{"compound": "CaRu2As2(100) surface", "space_group": "I4/mmm, no. 139", "system": "8.3-Å-thick slab", "method": "PBEsol", "density of states within about 0.2 eV of the Fermi energy [states/eV per atom]": 0.566}
{"compound": "Ta2MoCrN4", "space_group": "P-6m2", "system": "(11-20) surface, 4.2 Å film", "method": "HSE06", "density of states within about 0.2 eV of the Fermi energy [states/eV per atom]": 0.312}
{"compound": "CaMg2Cu4", "space_group": "I4/mmm, no. 139", "method": "HSE06", "density of states within about 0.2 eV of the Fermi energy [states/eV per atom]": 0.282}
{"compound": "HfZrCoAs", "system": "(100)-cut slab, with a thickness of about 10 Å, orientation given in the ordered crystal's own axes", "method": "r2SCAN", "density of states within about 0.2 eV of the Fermi energy [states/eV per atom]": 0.681}
{"compound": "Ni2CuAl", "space_group": "Pmmm, no. 47", "method": "r2SCAN", "density of states within about 0.2 eV of the Fermi energy [states/eV per atom]": 0.335, "Fermi velocity averaged over the Fermi surface [10⁵ m/s]": 5.862}
{"compound": "Mg4La2PtAg", "space_group": "Amm2", "system": "(010) surface, 6.6 Å film", "method": "HISS", "density of states within about 0.2 eV of the Fermi energy [states/eV per atom]": 0.526}
{"compound": "Hf2AlB6", "space_group": "P6/mmm", "method": "HSE06", "density of states within about 0.2 eV of the Fermi energy [states/eV per atom]": 0.120}
{"compound": "Ti2Mo2Rh", "space_group": "I4/mmm, no. 139", "method": "r2SCAN+SOC", "density of states within about 0.2 eV of the Fermi energy [states/eV per atom]": 0.402}